DFT results

When NbReSi4 (C2/m) is calculated with PET-OMat-S (machine-learned potential) (remark: without LO-TO splitting), the top zone-centre optical mode is 418 cm⁻¹.
We ran EAM (force field) on CoPtNi (P3m1) (remark: without LO-TO splitting) and found that its top zone-centre optical mode is 278 cm⁻¹.
When CdSnS$_2$ (R3m) is calculated with PET-OMat-S+D3(BJ) (machine-learned potential) (remark: without LO-TO splitting), the top zone-centre optical mode is 300 cm⁻¹.
We ran SevenNet-l3i5 (machine-learned potential) on MnCoPtNi (Pmm2) (remark: without LO-TO splitting) and found that its top zone-centre optical mode is 273 cm⁻¹.
We ran PET-OMat-S+D3(BJ) (machine-learned potential) on GaAl$_2$As$_2$Sb (P3m1) (remark: without LO-TO splitting) and found that its top zone-centre optical mode is 368 cm⁻¹.
When WMoC (P3m1) is calculated with PET-OMAD-S (machine-learned potential) (remark: without LO-TO splitting), the top zone-centre optical mode is 639 cm⁻¹.
When YSc$_2$AlN$_4$ (R3m) is calculated with DFT-PBE (remark: without LO-TO splitting), the top zone-centre optical mode is 652 cm⁻¹.
We ran SevenNet-0+D3(BJ) (machine-learned potential) on Sc$_3$In$_2$AlN$_6$ (C2/m) (remark: without LO-TO splitting) and found that its top zone-centre optical mode is 667 cm⁻¹.
We ran PET-OMat-S+D3(BJ) (machine-learned potential) on Bi$_2$Sb$_2$SeTe$_5$ (P2/m) (remark: without LO-TO splitting) and found that its top zone-centre optical mode is 160 cm⁻¹.
When GeSb$_2$Se$_4$ (R3m) is calculated with rev-vdW-DF2 (remark: without LO-TO splitting), the top zone-centre optical mode is 205 cm⁻¹.
We ran SevenNet-l3i5 (machine-learned potential) on Hf$_2$TaC$_3$ (P-3m1) (remark: without LO-TO splitting) and found that its top zone-centre optical mode is 624 cm⁻¹.
We ran MACE-MPA-0 (machine-learned potential) on RuNiSi$_4$ (P4/mmm) (remark: doubtful: it relaxed to a cell whose proportions differ from the given one's by over 8%; without LO-TO splitting) and found that its top zone-centre optical mode is 394 cm⁻¹.